- tetragonal Sr-La-Cu-Al compound SrLaCu2Al12 (space group I4/mmm, No. 139): AM05 calculated electronic band gap 0.00 eV
- tetragonal magnesium cadmium tin selenide (Mg3CdSn2Se6) (space group P4mm, No. 99): HSEsol calculated electronic band gap 0.00 eV
- trigonal PoBiBr (space group P3m1, No. 156), uniaxial [11-20] strain of +3%, laterally clamped: optB88-vdW me* 0.14 m_0
- BaCF (space group C2/m), +4.5% shear strain between [100] and [010]: r²SCAN calculated Eg^dir 3.652 eV
- orthorhombic SrCuO2, -2% [010] uniaxial strain: PBEsol+SOC DOS within ~0.2 eV of EF 0.731 states/eV per atom, largest single-site spin moment (m_max) 0.109 Bohr magnetons, highest atom-resolved orbital moment mL in absolute value 0.013 Bohr magnetons
- tetragonal Co-Pd-Zn compound CoPd4Zn (space group P4/mmm, No. 123), under 12 GPa: PBEsol volumetric change -5.266 %
- Ti2Te (space group P63/mmc): r²SCAN average volume per atom 20.2 Å3/atom
- CdSnO2 (space group Pmn21), +1.5% uniaxial strain along [010]: r²SCAN+rVV10 E_strain 0.231 meV per atom, uniaxial tensile stress (negative in compression) 0.561 GPa